DFT results

With r2SCAN, we obtain for N on O's site in amorphous In-Zn oxide (In:Zn = 1:5) (at an O site originally bonded to Zn at 1.98 Å, Zn at 2.01 Å, In at 2.16 Å, In at 2.23 Å) (remark: a learned potential made the glass; not checked against measurements, and a related check on crystals missed; the RPA puts such levels lower in energy; one site in one model) a (+1/−1) transition level below the conduction band of 0.56 eV. Calculations on the elementary step Mo(C2H4)F5* + * → MoF5* + C2H4* on Mo(110) with harmonic transition-state theory on RPBE//rev-vdW-DF2 yield a decadic logarithm of the forward rate coefficient in s⁻¹ at 200 °C of 12.9, a decadic logarithm of the forward rate coefficient in s⁻¹ at 300 °C of 12.9, a decadic logarithm of the forward rate coefficient in s⁻¹ at 400 °C of 12.9 and a log₁₀(k_−1/s⁻¹), reverse step, per site with θ = 1 for each reacting adsorbate, T = 300 °C of -1.2. With transition-state theory with Eckart tunneling on ωB97M-V//ωB97X-D3(BJ), we obtain for the gas-phase silylation Si(CH3)3(N(CH3)2) + SiH4 → CH3N(CH3)Si(CH3)2SiH3 + CH4 (remark: not checked against measurements) a log10 of the per-collision reaction probability at 100 °C in the high-pressure limit of -47.6, a log10 of the per-collision reaction probability at 200 °C in the high-pressure limit of -38.5, a log10 of the per-collision reaction probability at 300 °C in the high-pressure limit of -32.6 and a log10 of the per-collision reaction probability at 400 °C in the high-pressure limit of -28.3. Calculations on an O atom (neighbours Ga at 1.83 Å (which has 4 O), Zn at 1.93 Å (3 O), Zn at 2.01 Å (4 O); 3.04 Å from the defect) at interstitial H (charge -1; as H on metal; nearest metals Zn at 1.7 Å, Zn at 1.7 Å, Ga at 2.8 Å, Zn at 3.4 Å and Ga at 3.5 Å) in amorphous InGaZnO4 with LAK ΔSCF on r2SCAN geometries (remark: not checked against measurements; a learned potential made the glass; usually not the lowest form at this charge; includes a lasting rearrangement of the glass; without the cell's charged background, about 0.2 eV higher per unit of positive charge) yield an O 1s XPS binding energy shift vs. the mean over O atoms in the defect-free film of -0.29 eV. Calculations on the aqueous cleavage of the Si-Si bond of Si(OH)3-SiH3 (a cluster model of silicon) by F⁻ (1 further explicit water, etchant at 1 mol/L, associative path) with LC-ωPBE-D3(BJ)/SMD//B3LYP-D4 (remark: this method missed its lab check; with so few waters the separated reactants lie too high, so the etchant seems too reactive) yield a G(reactant complex) − G(separated reactants) at 25 °C of -11.0 kJ/mol, a Gibbs free energy of the first transition state (Si-F bond formation) relative to the separated reactants at 25 °C of 11.6 kJ/mol, a relative Gibbs energy of the intermediate adduct (25 °C, separated reactants taken as zero) of -5.2 kJ/mol, a TS2 free energy referenced to the infinitely separated reactants (Si–Si bond rupture and H transfer, 25 °C) of 20.6 kJ/mol and a Gibbs free energy change from the separated reactants to the product complex at 25 °C of -99.7 kJ/mol. With optB88-vdW//r2SCAN+rVV10, we obtain for the reaction O-H* + SiMe2Cl2 → O-SiMe2Cl* + HCl (SiMe2Cl2 = dichlorodimethylsilane) on a-SiO2 with an OH site density of 4.1 sites/nm² (slab cell with a surface area of 1.45 nm²) (remark: not checked against measurements; one patch of a glass that a learned potential made; the reference surface relaxed to a lower form; the slab has a lower form) a reaction energy before product desorption, relative to the separated reactants of -0.81 eV, a net reaction energy with reactants and products at infinite separation of -0.49 eV and an E_des of the gaseous product of 0.31 eV. Calculations on an isolated slab with 5 metal-atom layers built from bulk ferroelectric Pca21 HfO2 in the (111) orientation (polar axis [001], coverage of 4 H2O per 45 Å² on each face, with 1 H⁺ per 45 Å² shifted from the positive face to the negative face) with r2SCAN on r2SCAN+rVV10 geometries (remark: not checked against measurements) yield a γ_surf (mean of both faces, relative to the crystal and free H2O at 0 K) of -0.3 J m⁻², a ΔE vs. bulk m-phase (P21/c) and free H2O at 0 K of -31.2 meV per cation, a parent-crystal ΔE vs. bulk monoclinic (P21/c) of 61.7 meV per cation and an energy change per cell on H2O uptake, relative to the bare film (negative if favourable) of -10.278 eV. With rev-vdW-DF2, we obtain for SF4 on the bare ruthenium (0001) surface (coverage 0.99 per nm², reacted: split into SF3 (on Ru) and F (on Ru), 1 S-F bond opened) (remark: the same calculation in r2SCAN+rVV10 missed its lab check; other products may be lower) an energy of reactive adsorption from the gas phase, negative for exothermic adsorption of -1.88 eV. With HSE06-D3(BJ)//r2SCAN+rVV10, we obtain for the reaction GeH4(g) + Cl* → GeH3* + HCl(g) (exchange with a surface group; the two bonds swap partners) at a surface Ge atom on Ge(110) surface with Cl termination (lateral cell area of 1.36 nm²) (remark: not checked against measurements; includes the strain of a crowded layer) a ΔE_ads before reaction (negative if bound) of -0.18 eV and a net reaction energy including product desorption, from separated reactants to separated products of -0.09 eV. Calculations on an arsenic atom occupying an oxygen lattice site (As_{O}) in ZnO (direction-averaged, q = -1, n_def = 1e20 cm⁻³, carrier-phonon scattering not included) with r2SCAN + T-matrix and Boltzmann transport (remark: this method missed its lab check on dopants that give free carriers) yield a lattice thermal conductivity at room temperature with defect scattering from the mass difference only of 42.3 W m-1 K-1. With HSE06-D3(BJ)//r2SCAN+rVV10, we obtain for HfCl4 adsorbed on a full inhibitor layer of ethanol (bound by EtOH + OH* → C2H5O* + H2O; 5.6 per nm²) on Cu2O(100) with a bridging OH density of 5.6 nm⁻², as a model of the native oxide on Cu (slab cell with a surface area of 1.43 nm²) (remark: not checked against measurements) a non-dissociative adsorption energy (negative if bound) of -0.45 eV. Calculations on a Zn atom (neighbours O at 1.94, 1.97, 1.99 and 2.02 Å; nearest metal Ga at 2.86 Å; 2.21 Å from the defect) at interstitial H (charge +1; as a hydroxyl; nearest metals Zn at 2.2 Å, Zn at 2.4 Å, Zn at 2.4 Å, Ga at 2.6 Å and Zn at 2.8 Å) in amorphous multicomponent oxide with In, Ga and Zn cations in a mole ratio of 1:3:6 with HSE06 ΔSCF on r2SCAN geometries (remark: not checked against measurements; a learned potential made the glass; includes a lasting rearrangement of the glass; without the cell's charged background, about 0.2 eV higher per unit of positive charge) yield a Zn 2p XPS binding energy shift vs. the mean over Zn atoms in the defect-free film of 0.58 eV. With PBE0-D3(BJ)//ωB97X-D3(BJ), we obtain for the gas-phase dissociative ionization e⁻ + BF3(SMe2) → BF3 + Me2S⁺ + 2 e⁻ (remark: not checked against measurements) a thermodynamic threshold (T = 0 K) of 8.91 eV. With ωB97X-D3(BJ), we obtain for gaseous ReO2F⁻ (doublet, anion of: fluorodioxorhenium) a zero-point energy correction of 0.199 eV. Calculations on adsorbed N2 on β-Ga2O3(010) after fluorination to 2.9 terminal plus 8.7 bridging F per nm² (molecular adsorbate, areal density 0.73 nm⁻²) with r2SCAN+rVV10 (remark: the surface is metastable, as it has a lower form) yield a Bader charge on the adsorbate (net, positive for electron loss) of 0.05 e and a change in vacuum level on adsorption of -0.31 eV. Calculations on the reaction HfCp(NMe2)3 → Hf(C5H5)(NMe2)2* + NMe2* (HfCp(NMe2)3 = (cyclopentadienyl)tris(dimethylamido)hafnium) at a full inhibitor layer of ethanol (bound by EtOH → C2H5O* + ½ H2; 4.7 per nm²) on Cu (111), bare (slab cell with a surface area of 1.48 nm²) with rev-vdW-DF2//r2SCAN+rVV10 (remark: not checked against measurements; a surface atom is drawn up, over an unknown barrier; an unconfirmed saddle; includes a rearrangement of the surface; the inhibitors move aside, over an unknown barrier) yield an apparent activation energy relative to the separated reactants of 0.83 eV, an activation energy Ea referenced to the adsorbed state of 1.25 eV and an inhibitor-induced shift in transition-state energy (inhibited minus uninhibited surface, each at its best site) of 1.02 eV.